Calculated properties

According to r²SCAN, Pt4Ag5 (I4/mmm) has a K_0 of 166 GPa. At the r2SCAN+rVV10 level, the Mg3Ni2Al9 (130) surface (Immm) (no spin) shows a surface energy σ of 1.09 J m-2. At the r2SCAN+D4 level, Sb4Te3 (R-3m) shows a density of 6.37 g/cm3, a formation energy with respect to competing phases of 2 meV per atom and a density of states at the Fermi energy of 0.04 per eV per atom. According to r²SCAN, the (100) surface of Mg7PdSc16O32 (P-43m) (remark: may be polar) has a surface energy σ of 1.47 J m-2. At the r²SCAN level, the Mn5Al8 (110) surface (I-43m) shows a surface energy σ of 1.49 J m-2. According to r²SCAN, ordered Cu2Cd0.5Zn0.5SiS4 (P-42m) has a formation enthalpy of -0.65 eV per atom. At the r2SCAN+U level, the pyroxene CaMnGe2O6 (22-1) surface shows a surface energy σ of 0.95 J m-2. At the HSE level, monocalcium aluminate (Pna2_1) shows a calculated minimum direct band gap of 6.24 eV. According to r²SCAN, a dilute Ag solute in ScTi4N6 (Cmcm) has a ΔH_sol(Ag) of 2.26 eV, an E_sol(Ag) at the solubility limit of 2.26 eV and a change in supercell volume due to one Ag atom of 4.2 Å^3. At the r²SCAN level, Mg36FeIr17 (P4/mmm) shows a K_0 of 79 GPa. At the r2SCAN+rVV10 level, Fe3Co (P4/mmm) shows a surface energy of the most stable facet and termination of 2.97 J m-2 and a work function of the most stable termination of the lowest-energy surface of 4.99 eV. At the r2SCAN+rVV10 level, HfTe4 (P4/mcc) shows a G of 25 GPa and a Young modulus of 60 GPa. At the r²SCAN level, Cs24LaPr7Sb16O48 (P-3m1) shows a formation enthalpy of -2.10 eV per atom. According to r2SCAN, for its lowest face, eta-Hf3N2 has a surface energy of 1.81 J m-2 and a work function Φ of 3.26 eV. At the r²SCAN level, CaY2O4 (Fd-3m) shows a calculated energy band gap of 4.80 eV. At the r2SCAN+rVV10 level, YbAgS2 (I4_1/amd) shows a magnetic moment of 0.17 μB/atom. At the HSE level, Tl2PbMo2O8 (R-3m) shows a calculated minimum direct band gap of 4.31 eV. At the the study of adsorption in HSE06 (starting from r2SCAN's structures) level, the PrMnO4 (110) surface (I4_1/amd) (slab: large) shows an OH adsorption energy (HSE06) of 2.012 eV. At the r²SCAN level, the Hf2TiN (103) surface (Immm) shows a ΔE_ads of undissociated H2O at the r²SCAN level of -0.81 eV. According to r2SCAN+rVV10, the Ce3TlO (211) surface (Pm-3m) has a surface energy σ of 1.22 J m-2. At the HSE level, α-potassium holmium tungstate shows a volume of 13.1 Å^3/atom. At the HSE level, Sr2CuF6 (Cmce) shows a calculated energy band gap of 5.56 eV. At the r²SCAN level, the SrCaLaBiO6 (11-3) surface (Pc) shows a surface energy σ of 1.07 J m-2. According to r²SCAN, Gd2SiI2 (R-3m) has a volume of 34.5 Å^3/atom.